First-principles data

ordered Ta0.5Nb0.5As (Pc) | PET-MAD-S 1.6 (machine-learned potential) | energy of formation -0.71 eV/atom